DFT results

formula; space group; system; theory; remark; result; experiment
B20 nickel monosilicide; -; aluminum substitutional on nickel (AlNi), 6.25% Al doping; PBE; -; electronic density of states near the Fermi level (within about 0.4 eV) 0.432 states/eV per atom; -
Hf₂Zr₂CN₃; No. 160; -; r²SCAN; -; electronic density of states near the Fermi level (within about 0.4 eV) 0.276 states/eV per atom; -
Fe₃Ni₂; No. 12; -; r²SCAN; -; "electronic density of states near the Fermi level (within about 0.4 eV) 0.722 states/eV per atom; spin polarisation of the electronic states near the Fermi level -63.07 %; highest spin magnetic moment among all atomic sites 2.927 Bohr magnetons"; Fe0.6Ni0.4 (alloy, Fm-3m): ordered moment = 2.44 μB (polycrystal, for Fe, 298 K, disordered, neutron scattering)
Nb₂Cr₂CN; No. 99; -; r²SCAN; -; electronic density of states near the Fermi level (within about 0.4 eV) 0.422 states/eV per atom; -
IrWO₅; No. 38; neutral antisite iridium on the tungsten sublattice (IrW), 28 atoms per supercell; PBEsol; -; electronic density of states near the Fermi level (within about 0.4 eV) 0.305 states/eV per atom; -
Ni₃AgCu₂Sn₂; No. 65; -; PW91; -; electronic density of states near the Fermi level (within about 0.4 eV) 0.510 states/eV per atom; -
Si7CGe6; R3m; -; r²SCAN; -; electronic density of states near the Fermi level (within about 0.4 eV) 0.057 states/eV per atom; -
TaWMoP₃; No. 38; carbon substitutional on phosphorus (CP) (next to 4 Mo and 2 W), 16.7% C doping; WC; -; electronic density of states near the Fermi level (within about 0.4 eV) 0.383 states/eV per atom; -
NiZnS₄; No. 14; -; LDA; -; electronic density of states near the Fermi level (within about 0.4 eV) 0.477 states/eV per atom; -
titanium trialuminide; No. 12; neutral aluminum-site vacancy (VAl) (next to 12 Al), 24 atoms per supercell; PBE; -; electronic density of states near the Fermi level (within about 0.4 eV) 0.636 states/eV per atom; -
Cu₃Se₂; No. 35; phosphorus substitutional on selenium (PSe) (8-fold site), 1 in every 12 substituted; PBEsol; -; electronic density of states near the Fermi level (within about 0.4 eV) 0.474 states/eV per atom; -
ScVS₂Se₂; No. 156; bromine substitutional on sulfur (Br(S)) (next to 3 V), 1 in every 8 substituted; rev-vdW-DF2; -; "electronic density of states near the Fermi level (within about 0.4 eV) 0.505 states/eV per atom; spin polarisation of the electronic states near the Fermi level -14.58 %; net magnetic moment of the simulation cell (spin only) 2.708 Bohr magnetons; highest spin magnetic moment among all atomic sites 0.670 Bohr magnetons"; -
cubic Laves phase TaCo₂; -; -; r²SCAN+rVV10; -; "electronic density of states near the Fermi level (within about 0.4 eV) 0.996 states/eV per atom; spin polarisation of the electronic states near the Fermi level 4.40 %; highest spin magnetic moment among all atomic sites 1.504 Bohr magnetons"; -
MgRuSn4; I4/mcm; Pt substituting for Ru, 1 in 4; r²SCAN; doubtful; electronic density of states near the Fermi level (within about 0.4 eV) 0.332 states/eV per atom; -
TaWMoN₃; No. 156; chlorine substitutional on nitrogen (ClN) (next to 3 Mo and 3 W), 1 in every 12 substituted; LDA; -; electronic density of states near the Fermi level (within about 0.4 eV) 0.345 states/eV per atom; -
GeCSi₆; No. 6; -; PBE; -; "electronic density of states near the Fermi level (within about 0.4 eV) 0.097 states/eV per atom; mixing enthalpy with respect to P2/m GeSi₃ and P2/m CSi₃ 17.48 meV atom⁻¹"; -
W₂MoGe₂Si₄; No. 8; gallium substitutional on silicon (GaSi) (next to 2 Ge, 3 Mo, 3 Si and 2 W), 1 in every 12 substituted; optB88-vdW; -; electronic density of states near the Fermi level (within about 0.4 eV) 0.200 states/eV per atom; -
NbRu2Al; Fm-3m; -; PBE; -; electronic density of states near the Fermi level (within about 0.4 eV) 0.120 states/eV per atom; -
IrPtSi2; Pmn21; Ru substituting for Ir, 12.5% Ru; PBE; doubtful: the average over energy may be far from the value at the Fermi level itself, and can even change the other way; electronic density of states near the Fermi level (within about 0.4 eV) 0.172 states/eV per atom; -
LiZn; No. 123; -; revPBE; -; electronic density of states near the Fermi level (within about 0.4 eV) 0.305 states/eV per atom; -
zirconium disilicide; No. 63; -; r²SCAN; -; electronic density of states near the Fermi level (within about 0.4 eV) 0.228 states/eV per atom; -
Sc₂PCl₃; No. 123; sulfur substitutional on chlorine (SCl) (4-fold site), 16.7% S doping; PW91; doubtful; electronic density of states near the Fermi level (within about 0.4 eV) 0.321 states/eV per atom; -
Zr₃Ti₂Si₃; No. 193; hafnium substitutional on titanium (HfTi), 25% Hf doping; SCAN; -; electronic density of states near the Fermi level (within about 0.4 eV) 0.534 states/eV per atom; -
HfZrN2; C2/m; C substituting for N (next to 2 Hf and 4 Zr), 12.5% C; PBEsol; -; electronic density of states near the Fermi level (within about 0.4 eV) 0.288 states/eV per atom; -